Formula; Space group; System; Method; Remark; Formation energy E_f [eV]
Ge3Ir4MgSr2; P-4m2, no. 115; V_Ir^{0} (site 1 of 3), pure-element reservoirs, 30-atom supercell; DFT-HSE06; doubtful: it includes the strain energy of another functional's geometry; 2.08
MoPt14V; P4/mmm, no. 123; v_Pt^{0} (site 4 of 5), pure-element reservoirs, 32-atom supercell; DFT-PBEsol; -; 1.47